Calculations on LuNi2B2C (I4/mmm) (r2SCAN structure) with r²SCAN + Boltzmann transport with a constant mean free path (remark: this method missed its lab check) yield an ordinary Hall coefficient for B ∥ a and ω_cτ ≪ 1 at 295 K (R_H < 0 for electrons) of -2.52 ×10⁻¹⁰ m³/C, an ordinary part of the weak-field Hall coefficient at 295 K for H//c (R_H < 0 if electron-like) of -2.34 ×10⁻¹⁰ m³/C and a 295 K ordinary Hall coeff. (low field, avg. over directions, − for electrons, + for holes) of -2.46 ×10⁻¹⁰ m³/C.
With r²SCAN + Boltzmann transport with electron-phonon scattering, we obtain for BaPd (Cmcm) (b > c > a) (remark: this method missed its lab check on Hall coefficients for a constant mean free path; so anisotropic that a polycrystal's value can lie far from the mean; may not be converged; the functionals disagree on the Hall coefficient's sign) an ordinary Hall coefficient for B ∥ a and ω_cτ ≪ 1 at 295 K (R_H < 0 for electrons) of 87.6 ×10⁻¹⁰ m³/C, an ordinary R_H at 295 K (H ∥ b, low-field limit, negative if electron-like) of -8.09 ×10⁻¹⁰ m³/C, an ordinary part of the weak-field Hall coefficient at 295 K for H//c (R_H < 0 if electron-like) of -33.6 ×10⁻¹⁰ m³/C, a 295 K ordinary Hall coeff. (low field, avg. over directions, − for electrons, + for holes) of 15.3 ×10⁻¹⁰ m³/C and a lattice-scattering-limited Hall mobility at 295 K based on averages over directions of 42 cm²/Vs.
With LAK + Boltzmann transport with a constant mean free path, we obtain for YNiGe3 (Cmmm) (r2SCAN-optimized geometry with lattice parameters a < c < b) (remark: the same calculation in r2SCAN missed its lab check; a component's sign depends on the scattering that is assumed; so anisotropic that a polycrystal's value can lie far from the mean) an ordinary Hall coefficient for B ∥ a and ω_cτ ≪ 1 at 295 K (R_H < 0 for electrons) of -0.537 ×10⁻¹⁰ m³/C, an ordinary R_H at 295 K (H ∥ b, low-field limit, negative if electron-like) of 5.07 ×10⁻¹⁰ m³/C, an ordinary part of the weak-field Hall coefficient at 295 K for H//c (R_H < 0 if electron-like) of -3.37 ×10⁻¹⁰ m³/C and a 295 K ordinary Hall coeff. (low field, avg. over directions, − for electrons, + for holes) of 0.386 ×10⁻¹⁰ m³/C.
With r²SCAN+SOC + Boltzmann transport with a constant mean free path, we obtain for WCoB (Pnma) (r²SCAN geometry, b < a < c setting) (remark: the same calculation in r2SCAN missed its lab check) an ordinary Hall coefficient for B ∥ a and ω_cτ ≪ 1 at 295 K (R_H < 0 for electrons) of 1.53 ×10⁻¹⁰ m³/C, an ordinary R_H at 295 K (H ∥ b, low-field limit, negative if electron-like) of 9.06 ×10⁻¹⁰ m³/C, an ordinary part of the weak-field Hall coefficient at 295 K for H//c (R_H < 0 if electron-like) of -8.32 ×10⁻¹⁰ m³/C and a 295 K ordinary Hall coeff. (low field, avg. over directions, − for electrons, + for holes) of 0.760 ×10⁻¹⁰ m³/C.
Calculations on LiPtAl2 (Fm-3m) (r2SCAN structure) with r²SCAN + Boltzmann transport with a constant mean free path (remark: this method missed its lab check) yield a normal Hall coefficient at 295 K (low field, negative for n-type conduction) of 2.34 ×10⁻¹⁰ m³/C.
With r²SCAN + Boltzmann transport with a constant mean free path, we obtain for Ca3Al2Si2 (Immm) (r²SCAN geometry, a < b < c setting) (remark: this method missed its lab check; a component's sign depends on the scattering that is assumed; so anisotropic that a polycrystal's value can lie far from the mean) an ordinary Hall coefficient for B ∥ a and ω_cτ ≪ 1 at 295 K (R_H < 0 for electrons) of 2.16 ×10⁻¹⁰ m³/C, an ordinary R_H at 295 K (H ∥ b, low-field limit, negative if electron-like) of 0.310 ×10⁻¹⁰ m³/C, an ordinary part of the weak-field Hall coefficient at 295 K for H//c (R_H < 0 if electron-like) of 4.36 ×10⁻¹⁰ m³/C and a 295 K ordinary Hall coeff. (low field, avg. over directions, − for electrons, + for holes) of 2.28 ×10⁻¹⁰ m³/C.
Calculations on bcc Mo (structure optimized with r2SCAN) with PBEsol + Boltzmann transport with a constant mean free path (remark: the same calculation in r2SCAN missed its lab check; the mean Hall coefficient's sign depends on the scattering that is assumed) yield a normal Hall coefficient at 295 K (low field, negative for n-type conduction) of -0.036 ×10⁻¹⁰ m³/C.
Calculations on Pt2Al3 (P-3m1) (structure optimized with r2SCAN) with PBEsol + Boltzmann transport with a constant mean free path (remark: the same calculation in r2SCAN missed its lab check) yield an ordinary Hall coefficient for B ∥ a and ω_cτ ≪ 1 at 295 K (R_H < 0 for electrons) of 4.17 ×10⁻¹⁰ m³/C, an ordinary part of the weak-field Hall coefficient at 295 K for H//c (R_H < 0 if electron-like) of 4.76 ×10⁻¹⁰ m³/C and a 295 K ordinary Hall coeff. (low field, avg. over directions, − for electrons, + for holes) of 4.36 ×10⁻¹⁰ m³/C.
With LAK + Boltzmann transport with a constant mean free path, we obtain for PbNbS2 (P63/mmc) (r2SCAN structure) (remark: the same calculation in r2SCAN missed its lab check; so anisotropic that a polycrystal's value can lie far from the mean) an ordinary Hall coefficient for B ∥ a and ω_cτ ≪ 1 at 295 K (R_H < 0 for electrons) of 11.0 ×10⁻¹⁰ m³/C, an ordinary part of the weak-field Hall coefficient at 295 K for H//c (R_H < 0 if electron-like) of 7.23 ×10⁻¹⁰ m³/C and a 295 K ordinary Hall coeff. (low field, avg. over directions, − for electrons, + for holes) of 9.74 ×10⁻¹⁰ m³/C.
Calculations on NbNiAs (Pnma) (r2SCAN structure, axes b < a < c) with r²SCAN+SOC + Boltzmann transport with a constant relaxation time (remark: the same calculation in r2SCAN missed its lab check on Hall coefficients for a constant mean free path) yield an ordinary Hall coefficient for B ∥ a and ω_cτ ≪ 1 at 295 K (R_H < 0 for electrons) of 14.7 ×10⁻¹⁰ m³/C, an ordinary R_H at 295 K (H ∥ b, low-field limit, negative if electron-like) of 28.9 ×10⁻¹⁰ m³/C, an ordinary part of the weak-field Hall coefficient at 295 K for H//c (R_H < 0 if electron-like) of -26.5 ×10⁻¹⁰ m³/C and a 295 K ordinary Hall coeff. (low field, avg. over directions, − for electrons, + for holes) of 5.69 ×10⁻¹⁰ m³/C.
With LAK + Boltzmann transport with a constant mean free path, we obtain for BaMo3Se3 (P63/m) (r2SCAN structure) (remark: the same calculation in r2SCAN missed its lab check; the mean Hall coefficient's sign depends on the scattering that is assumed; may not be converged; so anisotropic that a polycrystal's value can lie far from the mean; numerically unsure, as it hardly conducts in one direction) an ordinary Hall coefficient for B ∥ a and ω_cτ ≪ 1 at 295 K (R_H < 0 for electrons) of -9.06 ×10⁻¹⁰ m³/C, an ordinary part of the weak-field Hall coefficient at 295 K for H//c (R_H < 0 if electron-like) of -204 ×10⁻¹⁰ m³/C and a 295 K ordinary Hall coeff. (low field, avg. over directions, − for electrons, + for holes) of -74.1 ×10⁻¹⁰ m³/C.
With LAK + Boltzmann transport with a constant relaxation time, we obtain for LaRu2Ge2 (I4/mmm) (r2SCAN structure) (remark: the same calculation in r2SCAN missed its lab check on Hall coefficients for a constant mean free path; so anisotropic that a polycrystal's value can lie far from the mean) an ordinary Hall coefficient for B ∥ a and ω_cτ ≪ 1 at 295 K (R_H < 0 for electrons) of 3.77 ×10⁻¹⁰ m³/C, an ordinary part of the weak-field Hall coefficient at 295 K for H//c (R_H < 0 if electron-like) of 3.29 ×10⁻¹⁰ m³/C and a 295 K ordinary Hall coeff. (low field, avg. over directions, − for electrons, + for holes) of 3.61 ×10⁻¹⁰ m³/C.
Calculations on Sc5Pt9Si7 (P-6) (r2SCAN structure) with LAK + Boltzmann transport with a constant mean free path (remark: the same calculation in r2SCAN missed its lab check; so anisotropic that a polycrystal's value can lie far from the mean) yield an ordinary Hall coefficient for B ∥ a and ω_cτ ≪ 1 at 295 K (R_H < 0 for electrons) of 30.2 ×10⁻¹⁰ m³/C, an ordinary part of the weak-field Hall coefficient at 295 K for H//c (R_H < 0 if electron-like) of -27.0 ×10⁻¹⁰ m³/C and a 295 K ordinary Hall coeff. (low field, avg. over directions, − for electrons, + for holes) of 11.2 ×10⁻¹⁰ m³/C.
Calculations on L21 LuCu2In with RPBE + Boltzmann transport with electron-phonon scattering (remark: the same calculation in r2SCAN missed its lab check on Hall coefficients for a constant mean free path; may not be converged; the functionals disagree on the Hall coefficient's sign) yield a normal Hall coefficient at 295 K (low field, negative for n-type conduction) of -0.183 ×10⁻¹⁰ m³/C and a μ_Hall (T = 295 K, e-ph scattering only) of 1.2 cm²/Vs.
Calculations on L21 YAg2In (structure optimized with r2SCAN) with PBEsol + Boltzmann transport with a constant mean free path (remark: the same calculation in r2SCAN missed its lab check; the mean Hall coefficient's sign depends on the scattering that is assumed) yield a normal Hall coefficient at 295 K (low field, negative for n-type conduction) of 1.60 ×10⁻¹⁰ m³/C.
Calculations on filled β-Mn-type Mo3Pt2N (structure optimized with r2SCAN) with LAK + Boltzmann transport with a constant relaxation time (remark: the same calculation in r2SCAN missed its lab check on Hall coefficients for a constant mean free path) yield a normal Hall coefficient at 295 K (low field, negative for n-type conduction) of -0.351 ×10⁻¹⁰ m³/C.